Computed values

According to HSE06-D3(BJ)//r2SCAN+rVV10, the etch step (*O)SiF3 + HF(g) → *OH + SiF4(g) (HF breaking the last Si-O back bond, with a neighbouring group of the surface as the proton's relay; once the site has reacted with 2 HF) on (10-10) α-quartz SiO2 bearing 7.6 vicinal OH groups per nm² (1.31 nm² slab model) has a calculated thin-slab bandgap (before the etch step, surface states included) of 7.29 eV, a slab HOMO energy vs. vacuum before the reaction step of -9.28 eV and an E_LUMO − E_vac of the slab before reaction of -2.00 eV.